SiGe (Pmma), -1.2% biaxial strain in the (100) plane; Tersoff (force field); atomic volume 21 Å³/atom